Computed values

At the LAK on r²SCAN geometries level, an O atom (bonded to 4 Zn; 3.13 Å from the defect) at an O vacancy holding one H (charge +1; as H on metal; the missing O was bonded to 1 Ga and 2 Zn; nearest metals Ga at 1.7 Å, Zn at 1.9 Å, Zn at 2.1 Å, Ga at 3.2 Å and Zn at 3.2 Å) in amorphous oxide of Ga and Zn in the atomic ratio 1:5 (remark: such values missed their lab check; a learned potential made the glass) shows a ¹⁷O quadrupole coupling C_Q (eQV_zz/h) of -1.26 MHz.

According to HSE06 on r²SCAN geometries, an O atom (bonded to 1 Ga and 2 Zn; to 2 Ga and 2 Zn without the defect; 3.07 Å from the defect) at interstitial H (charge +1; as a hydroxyl; nearest metals Zn at 2.4 Å, Zn at 2.5 Å, Ga at 2.6 Å, Zn at 2.7 Å and Ga at 3.0 Å) in amorphous oxide of Ga and Zn in the atomic ratio 2:1 (remark: such values missed their lab check; a learned potential made the glass; includes a lasting rearrangement of the glass) has a ¹⁷O quadrupole coupling C_Q (eQV_zz/h) of -3.70 MHz.

At the HSE06 on r²SCAN geometries level, an O atom (bonded to 1 In and 3 Zn; to 1 In and 2 Zn without the defect; 2.76 Å from the defect) at interstitial H (charge -1; as H on metal; nearest metals Zn at 1.6 Å, In at 1.9 Å, In at 3.1 Å, In at 3.3 Å and Zn at 3.5 Å) in amorphous oxide with a metal composition of In:Ga:Zn = 2:1:3 (remark: such values missed their lab check; a learned potential made the glass; usually not the lowest form at this charge) shows a ¹⁷O quadrupole coupling C_Q (eQV_zz/h) of -3.36 MHz.

According to r²SCAN with semicore states, an O atom (bonded to 4 In at 2.10 to 2.34 Å) in amorphous oxide of In and Zn in the atomic ratio 5:1 (undefected host, quenched structure no. 4) (remark: such values missed their lab check; a learned potential made the glass) has a ¹⁷O quadrupole coupling C_Q (eQV_zz/h) of 2.45 MHz.

At the r²SCAN level, an O atom (bonded to 1 In, 1 Ga and 2 Zn; 2.96 Å from the defect) at interstitial H (charge +1; as a hydroxyl; nearest metals In at 2.4 Å, Zn at 2.5 Å, In at 2.6 Å, In at 2.7 Å and In at 3.0 Å) in amorphous oxide with a metal composition of In:Ga:Zn = 5:1:6 (remark: such values missed their lab check; a learned potential made the glass) shows a ¹⁷O quadrupole coupling C_Q (eQV_zz/h) of -1.98 MHz and an asymmetry parameter η of the electric field gradient tensor of 0.30.

At the HSE06 on r²SCAN geometries level, an O atom (bonded to 3 In; 3.06 Å from the defect) at an O vacancy (charge 0; the missing O was bonded to 4 In; nearest metals In at 1.9 Å, In at 2.1 Å, In at 2.3 Å, In at 2.8 Å and In at 3.9 Å) in non-crystalline In2O3 (remark: such values missed their lab check; a learned potential made the glass; the structure isn't a minimum in HSE06; it may ionize in a larger cell) shows a ¹⁷O quadrupole coupling C_Q (eQV_zz/h) of 4.28 MHz.

At the LAK on r²SCAN geometries level, an O atom (bonded to 1 Ga and 3 Zn; 3.19 Å from the defect) at an O vacancy holding one H (charge -1; as H on metal; the missing O was bonded to 1 Ga and 3 Zn; nearest metals Zn at 1.7 Å, Ga at 2.1 Å, Zn at 2.5 Å, Zn at 2.8 Å and In at 2.8 Å) in amorphous oxide with a metal composition of In:Ga:Zn = 2:1:2 (remark: such values missed their lab check; a learned potential made the glass; it may ionize in a larger cell; metals trap two of the electrons, and in HSE06 such forms are almost never as stable as charge +1) shows a ¹⁷O quadrupole coupling C_Q (eQV_zz/h) of 3.88 MHz.

At the HSE06 on r²SCAN geometries level, an O atom (bonded to 4 Zn; 3.71 Å from the defect) at interstitial H (charge -1; as a hydroxyl; nearest metals Zn at 2.2 Å, Zn at 2.3 Å, Zn at 2.4 Å, Zn at 2.4 Å and Zn at 2.5 Å) in amorphous In-Zn oxide (In:Zn = 1:5) (remark: such values missed their lab check; a learned potential made the glass; metals trap two of the electrons, and in HSE06 such forms are almost never as stable as charge +1; includes a lasting rearrangement of the glass) shows a ¹⁷O quadrupole coupling C_Q (eQV_zz/h) of 1.93 MHz.

At the r²SCAN with semicore states level, an O atom (bonded to 2 In and 1 Ga at 1.85 to 2.09 Å) in amorphous oxide of In and Ga in the atomic ratio 1:2 (undefected host, quenched structure no. 8) (remark: such values missed their lab check; a learned potential made the glass) shows a ¹⁷O quadrupole coupling C_Q (eQV_zz/h) of 5.88 MHz.

According to r²SCAN, an O atom (bonded to 3 In; 3.51 Å from the defect) at an O vacancy with one H 2.4 Å away (charge -1; as H on metal; the missing O was bonded to 2 In, 1 Ga and 1 Zn; the metals nearest to the vacant site are In at 1.5 Å, In at 1.8 Å, Zn at 2.6 Å, Ga at 2.9 Å and Zn at 3.7 Å) in amorphous oxide with a metal composition of In:Ga:Zn = 5:1:3 (remark: such values missed their lab check; a learned potential made the glass; it may ionize in a larger cell; metals trap two of the electrons, and in HSE06 such forms are almost never as stable as charge +1) has a ¹⁷O quadrupole coupling C_Q (eQV_zz/h) of 5.60 MHz and an asymmetry parameter η of the electric field gradient tensor of 0.52.

At the LAK on r²SCAN geometries level, an O atom (bonded to 3 In at 2.06 to 2.17 Å) in amorphous oxide with a metal composition of In:Ga:Zn = 3:1:1 (undefected host, quenched structure no. 7) (remark: such values missed their lab check; a learned potential made the glass) shows a ¹⁷O quadrupole coupling C_Q (eQV_zz/h) of 2.85 MHz.

According to r²SCAN, an O atom (bonded to 1 Ga and 3 Zn; to 4 Zn without the defect; 2.68 Å from the defect) at an O vacancy with one H 2.2 Å away (charge -1; as H on metal; the missing O was bonded to 1 Ga and 3 Zn; the metals nearest to the vacant site are Ga at 1.5 Å, Zn at 1.7 Å, Zn at 1.8 Å, Zn at 2.0 Å and Ga at 3.3 Å) in amorphous Ga-Zn oxide (Ga:Zn = 1:1) (remark: such values missed their lab check; a learned potential made the glass; metals trap two of the electrons) has a ¹⁷O quadrupole coupling C_Q (eQV_zz/h) of 1.69 MHz and an asymmetry parameter η of the electric field gradient tensor of 0.08.

According to LAK on r²SCAN geometries, an O atom (bonded to 1 In, 1 Ga and 2 Zn at 1.86 to 2.32 Å) in amorphous oxide with a metal composition of In:Ga:Zn = 1:1:2 (undefected host, quenched structure no. 8) (remark: such values missed their lab check; a learned potential made the glass) has a ¹⁷O quadrupole coupling C_Q (eQV_zz/h) of 3.71 MHz.

According to r²SCAN with semicore states, an O atom (bonded to 1 Ga and 3 Zn at 1.86 to 2.19 Å) in amorphous oxide of Ga and Zn in the atomic ratio 1:2 (undefected host, quenched structure no. 7) (remark: such values missed their lab check; a learned potential made the glass; the sign means little, as η is near 1) has a ¹⁷O quadrupole coupling C_Q (eQV_zz/h) of 3.16 MHz.

According to LAK on r²SCAN geometries, an O atom (bonded to 1 In and 3 Zn; 3.49 Å from the defect) at an O vacancy holding one H (charge -1; as H on metal; the missing O was bonded to 1 In and 2 Zn; nearest metals Zn at 1.7 Å, In at 1.9 Å, Zn at 2.0 Å, Zn at 3.1 Å and Zn at 3.4 Å) in amorphous In-Zn oxide (In:Zn = 1:1) (remark: such values missed their lab check; a learned potential made the glass; it may ionize in a larger cell; metals trap two of the electrons, and in HSE06 such forms are almost never as stable as charge +1) has a ¹⁷O quadrupole coupling C_Q (eQV_zz/h) of 3.12 MHz.

According to r²SCAN with semicore states, an O atom (bonded to 2 In and 2 Zn at 2.02 to 2.24 Å) in amorphous oxide of In and Zn in the atomic ratio 1:3 (undefected host, quenched structure no. 6) (remark: such values missed their lab check; a learned potential made the glass) has a ¹⁷O quadrupole coupling C_Q (eQV_zz/h) of 1.97 MHz.

According to HSE06 on r²SCAN geometries, an O atom (bonded to 2 Ga and 1 Zn; 3.24 Å from the defect) at interstitial H (charge -1; as H on metal; nearest metals Ga at 1.5 Å, Ga at 2.7 Å, Ga at 2.8 Å, Ga at 3.2 Å and Zn at 3.4 Å) in amorphous oxide of Ga and Zn in the atomic ratio 5:1 (remark: such values missed their lab check; a learned potential made the glass; usually not the lowest form at this charge) has a ¹⁷O quadrupole coupling C_Q (eQV_zz/h) of 5.15 MHz.

According to r²SCAN, an O atom (bonded to 3 Ga; 3.60 Å from the defect) at interstitial H (charge +1; as a hydroxyl; nearest metals Ga at 2.4 Å, Ga at 2.5 Å, Ga at 2.8 Å, Ga at 3.0 Å and Ga at 3.1 Å) in non-crystalline Ga2O3 (remark: such values missed their lab check; a learned potential made the glass; includes a lasting rearrangement of the glass) has a ¹⁷O quadrupole coupling C_Q (eQV_zz/h) of 4.54 MHz and an asymmetry parameter η of the electric field gradient tensor of 0.61.

According to HSE06 on r²SCAN geometries, an O atom (bonded to 3 Ga; to 3 Ga and 1 Zn without the defect; 3.85 Å from the defect) at an O vacancy with one H 3.3 Å away (charge -1; as H on metal; the missing O was bonded to 2 Ga and 1 Zn; the metals nearest to the vacant site are In at 1.5 Å, Ga at 1.8 Å, Zn at 2.1 Å, In at 3.2 Å and Ga at 3.3 Å) in amorphous oxide with a metal composition of In:Ga:Zn = 1:2:1 (remark: such values missed their lab check; a learned potential made the glass; metals trap two of the electrons, and in HSE06 such forms are almost never as stable as charge +1) has a ¹⁷O quadrupole coupling C_Q (eQV_zz/h) of 4.06 MHz.

At the LAK on r²SCAN geometries level, an O atom (bonded to 2 Ga and 1 Zn at 1.79 to 1.96 Å) in amorphous In-Ga-Zn oxide (In:Ga:Zn = 1:4:1) (defect-free, quenched sample 7) (remark: such values missed their lab check; a learned potential made the glass) shows a ¹⁷O quadrupole coupling C_Q (eQV_zz/h) of 4.74 MHz.

At the HSE06 on r²SCAN geometries level, an O atom (bonded to 1 In and 2 Ga; 3.72 Å from the defect) (the higher in coupling of 2 such) at interstitial H (charge -1; as a hydroxyl; nearest metals In at 2.4 Å, Ga at 2.6 Å, In at 2.8 Å, Ga at 3.1 Å and Ga at 3.3 Å) in amorphous oxide of In and Ga in the atomic ratio 1:1 (remark: such values missed their lab check; a learned potential made the glass; metals trap two of the electrons, and in HSE06 such forms are almost never as stable as charge +1) shows a ¹⁷O quadrupole coupling C_Q (eQV_zz/h) of 4.90 MHz.

According to r²SCAN with semicore states, an O atom (bonded to 1 In, 1 Ga and 1 Zn at 1.83 to 2.10 Å) in amorphous oxide with a metal composition of In:Ga:Zn = 2:3:1 (undefected host, quenched structure no. 5) (remark: such values missed their lab check; a learned potential made the glass) has a ¹⁷O quadrupole coupling C_Q (eQV_zz/h) of 4.68 MHz.

According to LAK on r²SCAN geometries, an O atom (bonded to 2 In and 1 Zn; 2.99 Å from the defect) at an O vacancy holding one H (charge +1; as H on metal; the missing O was bonded to 2 In and 2 Zn; nearest metals Zn at 2.2 Å, Zn at 2.3 Å, In at 2.3 Å, In at 2.6 Å and In at 3.0 Å) in amorphous oxide of In and Zn in the atomic ratio 2:1 (remark: such values missed their lab check; a learned potential made the glass) has a ¹⁷O quadrupole coupling C_Q (eQV_zz/h) of 4.80 MHz.

According to HSE06 on r²SCAN geometries, an O atom (neighbours Ga at 1.88 Å (which has 4 O), In at 2.18 Å (5 O), In at 2.19 Å (6 O), In at 2.22 Å (5 O); 3.11 Å from the defect) at interstitial H (charge -1; as H on metal; nearest metals In at 1.9 Å, In at 2.3 Å, Ga at 3.0 Å, Ga at 3.1 Å and In at 3.2 Å) in amorphous oxide of In and Ga in the atomic ratio 2:1 (remark: such values missed their lab check; a learned potential made the glass; usually not the lowest form at this charge) has a ¹⁷O quadrupole coupling C_Q (eQV_zz/h) of -2.37 MHz and an asymmetry parameter η of the electric field gradient tensor of 0.70.